Computed values

Compound  Space group  System  Method  Remark  Result
Si2N2O  Cmc21, orthorhombic  sinoite structure, axes c < b < a, shear on (100) along [001], other stresses relaxed  DFT (r2SCAN)  -  lowest phonon frequency (over a small supercell's wavevectors without the translations, negative if imaginary, at 31.5% shear strain) 4.13 THz
otherwise clean GaSb(110)  -  reaction Al(CH3)2* → AlCH3* + CH3* (decomposition of an adsorbed fragment; the group's CH3 moves to a surface Ga atom that is bonded to its site, and its Al atom bonds to a surface Ga atom that is bonded to its site) at two bonded surface atoms (Ga-CH3 and Sb-Al(CH3)2), 1.58 nm² cell  rev-vdW-DF2//r2SCAN+rVV10  not checked against measurements; the surface rearranged as it relaxed  reaction energy 0.47 eV; reaction energy (to the product, at the best site found) 0.32 eV
the reactant complex of the gas-phase protolysis ZnCl2 + CH3CH(CH3)OH → Zn(CH3CH(CH3)O)Cl + HCl  -  singlet  r2SCAN-D4//ωB97X-D3(BJ)  not checked against measurements  enthalpy at 298 K relative to the separated reactants -82.1 kJ/mol
monoclinic ZrO2  P21/c  Ir on Zr's site, net spin 1 μB at charge 0 and 0 μB at charge -1  hybrid DFT (HSE06)  the host also self-traps holes; such values missed their lab check  emission width at 0 K (hole capture at charge -1) 0.51 eV
Ti3SiC2  P63/mmc, hexagonal  osmium diffusing by the vacancy mechanism, occupying the Si lattice site, associated with a missing Si atom  optB86b-vdW on r2SCAN geometries  the same calculation in r2SCAN missed its lab check; diffusion in real samples may be far faster  activation energy of diffusion with equilibrium vacancies (against bulk Si) 3.00 eV
first transition state in the aqueous oxidation of the Si-C bond of Si(OH)F2-CH2SiH3 (a cluster model of SiC or SiCO) by H2O2 with F⁻  -  3 further explicit waters, etchant at 1 mol/L, its parts already together, multistep oxidation; at this point: Si-F forms  B3LYP-D4/C-PCM  -  Si-C distance (bond to the leaving group) 1.843 Å; magnitude of the imaginary frequency 153 cm-1; Si-F distance (forming bond) 2.335 Å; angle between the forming bond and the bond to the leaving group 83 degrees
rutile SnO2  -  silver incorporated on the tin sublattice (Ag_Sn), charge -1, S = 1, approximately D2h symmetry  r2SCAN on HSE06 geometries  -  net spin on all the Ag atoms 0.84 electrons; net spin on all the O atoms 1.14 electrons; net spin on all the Sn atoms 0.02 electrons
the aqueous cleavage of the Si-C bond of Si(OH)3-CH3 (a cluster model of a low-k organosilicate) by water  -  no further explicit waters, etchant at 1 mol/L, direct path with no adduct  r2SCAN-D4/SMD//B3LYP-D4  this method missed its lab check; the change with temperature is unreliable  log10 of the Eyring rate per bond in s⁻¹ (80 °C, in pure water) -16.5; log10 of the Eyring rate per bond in s⁻¹ (160 °C, in pure water) -12.1
gaseous Ru(OH)F5  -  -  PBE0-D3(BJ)//ωB97X-D3(BJ)  the singlet is spin-contaminated, so the true gap may be twice this; spin-contaminated  energy of the singlet relative to the triplet 24.5 kJ/mol
aqueous oxidation of the Si-P bond of Si(OH)3-PH2 (a cluster model of phosphorus-doped silicon) by H2O2  -  3 additional explicit water molecules, 1 M etchant, stepwise oxidation  PBE0-D3(BJ)/SMD//B3LYP-D4  this method missed its lab check; the change with temperature is unreliable; a lower path may exist  log10 of the Eyring rate per bond in s⁻¹ (80 °C, 1 mol/L of etchant) -2.9
Si  -  nickel-indium pair (Ni_i–In_Si), total spin moment of 0 μB in the +1 charge state and 1 μB in the 0 charge state  HISS  a lower electronic state was found; such values missed their lab check  vertical emission energy if radiative (electron capture at charge +1) 1.14 eV; vertical photoionization energy (hole release from charge +1) 0.28 eV
HfO2 (hafnium oxide)  P42/nmc, tetragonal  lithium incorporated on the hafnium sublattice (Li_Hf)  DFT (r2SCAN)  -  Bader charge of the Li atom (defect charge +2) 0.91 e; Bader charge of the Li atom (defect charge +1) 0.91 e; Bader charge of the Li atom (defect charge -1) 0.91 e; Bader charge of the Li atom (defect charge -3) 0.92 e